DFT results

Te-Ge-As glass (25 at.% Ge and 9 at.% As, balance Te); a learned potential; specific mass: 5.280 g/cm³; total atomic number density: 29.14 atoms/nm³; ⟨r⟩: 2.705
SiTe<sub>2</sub>S glass; r²SCAN (remark: a learned potential made the glass); static dielectric constant: 9.49
In-Ga-Hf-O glass (cation ratio In:Ga:Hf = 79:16:5); r²SCAN (remark: a learned potential made the glass); static dielectric constant: 15.7
amorphous Ti74Nb20Si6 oxide; r²SCAN (remark: a learned potential made the glass); static dielectric constant: 25.6